Computed values

Q: What does r²SCAN+rVV10 give for amorphous Si2N2O with 1.7 NH2, 3.4 OH and 3.4 NH per nm², after adsorbing 3.4 HF per nm² (1.18 nm² cell) (remark: a rebuilt layer, which a real surface needn't reach; one patch of a glass that a learned potential made; the starting surface has a lower form)?
A: The number of broken back bonds in the cell is 8.

Task: estimate the r²SCAN+rVV10 result for diamond(100)-(2×1), with one H on each dimer atom, after replacing 7.9 H per nm² by Cl (1.01 nm² cell).
Answer: number of broken back bonds in the cell 0

Q: What does r²SCAN+rVV10 give for the clean Nb(110) surface after uptake of 4.3 Br atoms/nm² (0.92 nm² cell)?
A: The number of broken back bonds in the cell is 0.

Q: What does r²SCAN+rVV10 give for GaN(0001) with 75% of the surface Ga atoms terminated by OH and 25% by H₂O, after adsorption of 3.8 HF/nm² (1.05 nm² cell) (remark: a rebuilt layer, which a real surface needn't reach; the polar slab has an unscreened field; the starting surface has a lower form)?
A: The number of broken back bonds in the cell is 8.

Q: What does r²SCAN+rVV10 give for initially bare W(110), after adsorbing 3.5 I per nm² (0.85 nm² cell)?
A: The number of broken back bonds in the cell is 0.